Calculated properties

In₂B₃N₄P [Imm2]
functional: PET-OMat-S+D3(BJ) (machine-learned potential)
min. optical phonon freq. at Γ (imag. as negative): 58.84 cm^-1

CrMoW₂N₄ [P3m1]
functional: PET-OMat-S (machine-learned potential)
min. optical phonon freq. at Γ (imag. as negative): 46.07 cm^-1

BiSb3Se3Te3 [R3m]
functional: PET-OMat-S+D3(BJ) (machine-learned potential)
min. optical phonon freq. at Γ (imag. as negative): 20.59 cm^-1

carbon (C) [Fmmm], +2% [100] uniaxial strain
functional: optB88-vdW
min. optical phonon freq. at Γ (imag. as negative): 844.5 cm^-1

CdSnO3 [R32]
functional: MACE-MPA-0 (machine-learned potential)
min. optical phonon freq. at Γ (imag. as negative): 74.98 cm^-1

AlInSb₂ [I-42d], ε_biax = +2% in the (001) plane
functional: PET-MAD-S 1.6+D3(BJ) (machine-learned potential)
min. optical phonon freq. at Γ (imag. as negative): 46.69 cm^-1

CuPt-type GaInAs₂
functional: CHGNet 0.3.0 (machine-learned potential)
min. optical phonon freq. at Γ (imag. as negative): 27.51 cm^-1

CuCo [P6₃/mmc]
functional: PET-OMat-S (machine-learned potential)
min. optical phonon freq. at Γ (imag. as negative): 82.35 cm^-1

MoTi₃Si₄ [Pmmm], ε_biax = -2.25% in the (010) plane
functional: PET-OMat-S (machine-learned potential)
min. optical phonon freq. at Γ (imag. as negative): -61.82 cm^-1

wurtzite aluminum arsenide [P6₃mc], +1.5% axial strain along [1-100] at fixed cross-section
functional: GFN1-xTB (tight binding)
min. optical phonon freq. at Γ (imag. as negative): 40.33 cm^-1

Ge7C [R3]
functional: GFN1-xTB (tight binding)
min. optical phonon freq. at Γ (imag. as negative): 76.27 cm^-1

2H-SiGe, -2% [1-100] uniaxial strain
functional: GFN1-xTB (tight binding)
min. optical phonon freq. at Γ (imag. as negative): 61.24 cm^-1